First-principles data

| formula | space group | method | ρλ figure of merit along the worst transport axis [×10⁻¹⁶ Ω m²] |
|---|---|---|---|
| NiRu4Ir | Amm2 | DFT (r2SCAN) | 16.4 |
| Ti₄CoIr₃ | I4/mmm | DFT (r2SCAN) | 19.3 |